DFT results

crystal; symmetry; system; functional; remark; isotropic ⁹¹Zr hyperfine coupling a [MHz]
HfZrO4; Pc, monoclinic; oxygen–zirconium divacancy, polar orthorhombic phase, Hf and Zr in alternate (001) planes, charge -1, spin 1/2, on the O site with 1 Hf and 2 Zr at a mean 2.11 Å, about C1 symmetry, nucleus: Zr with 7 O at 2.07 to 2.27 Å, 3.79 Å from the atom with the most spin; DD-PBE0 on HSE06 geometries; "this charge is never the stable one; the isotropic part is numerically unsure by about 3 MHz; the isotropic part lacks core polarization"; 3.65
monoclinic ZrO2; P21/c, monoclinic; Ge incorporated on the Zr sublattice, charge +1, spin 1/2, about C1 symmetry, nucleus: Zr with 7 O at 2.02 to 2.29 Å, 2.14 Å from the atom with the most spin; PBEsol on HSE06 geometries; "the isotropic part is numerically unsure by about 3 MHz; the isotropic part lacks core polarization"; 9.35
diamond cubic Si; -; interstitial Zr atom, charge +1, spin 3/2, about Td symmetry, nucleus: Zr with 10 Si at 2.52 to 2.81 Å, part of the defect and with the most spin; r2SCAN on HSE06 geometries; "hardly checked against measurements for such a metal; much of the isotropic part may be the PAW potential's error; the isotropic part is numerically unsure by about 3 MHz; the orbital term is left out, and may be large; the isotropic part lacks core polarization; in a test radical the isotropic part was over 25% off the all-electron value"; 5.23
ZrSiO4; I41/amd; N on O's site, charge 0, spin 1/2, about Cs symmetry, nucleus: Zr with 7 O at 2.13 to 2.33 Å and 1 N at 2.28 Å, 2.28 Å from the atom with the most spin; DD-PBE0 on HSE06 geometries; "the isotropic part is numerically unsure by about 3 MHz; the isotropic part lacks core polarization"; 8.81